DFT results

According to GGA-PBEsol, Ti₅MnIr₆ in Immm has a lattice constant a of 4.082 Å, a lattice constant b of 6.946 Å and a lattice constant c of 12.11 Å.

At the vdW-DF-C09 level, a neutral Zr-on-Pd antisite in ZrPd2 in I4/mmm (27-atom cell) shows a density of states within about 0.4 eV of the Fermi level of 0.571 states/eV per atom.

According to r²SCAN, V_Zr⁰ in MgZr₂Al in P4/mmm (36-site supercell) has a density of states within about 0.4 eV of the Fermi level of 0.757 states/eV per atom.

At the DFT-LDA level, the (001) facet of CrB₄ in Pnnm (5.7 Å thick) shows a work function of 4.89 eV.

According to GGA-PBEsol, the (110) surface of Pb2SeO4F2 in C2/c (8.7 Å film) has a surface energy of 0.26 J/m2.

According to GGA-PBEsol, V_Sr⁰ (16-fold site) in Li₄Sr₃Si₂N₆ in C2/m (45-site supercell) (remark: doubtful: the moment doesn't fit the electron count, so bands are partly filled on this k-mesh) has a net spin moment of the cell of 0.969 μB and a largest spin moment on one atom of 0.078 μB.

According to HISS, Ca₂LaN₂ in R-3m has a density of states within about 0.4 eV of the Fermi level of 0.133 states/eV per atom.

At the DFT-LDA level, Cu_In in rhombohedral In₂O₃ (25% Cu doping) shows a net spin moment of the cell of 0.000 μB and a largest spin moment on one atom of 0.000 μB.